According to r²SCAN on r²SCAN+rVV10 geometries, an unsupported (001) nanosheet comprising 6 cationic layers of orthorhombic Pca21-Hf$_{0.5}$Zr$_{0.5}$O$_2$ (polar axis c, Hf and Zr in alternate planes, 1×2 cell, with 2 × (OH⁻ added on the positive face and H⁺ added on the negative face), doped with 1 Zn for Hf and 1 O vacancy per 53 Å² cell, dopants in the outermost cation layer at the polarization's negative face) (remark: the same calculation in r2SCAN+rVV10 missed its lab check; includes a lasting rearrangement of the host; the doped film is only metastable with the dopants in the middle; includes a rearrangement of a face with the dopants in the middle) has an energy of segregation from the centre of the film (negative if favourable) of -1.192 eV per Zn.
According to r²SCAN+rVV10, an unsupported (100) nanosheet comprising 6 cationic layers of orthorhombic Pca21-ZrO$_2$ (polar axis c, 1×2 cell, bare, doped with 1 Zn for Zr and 1 O vacancy per 51 Å² cell, dopants in the second cation layer) (remark: this method missed its lab check; the doped film is only metastable with the dopants in the middle; includes a rearrangement of a face with the dopants in the middle) has an energy of segregation from the centre of the film (negative if favourable) of -0.668 eV per Zn.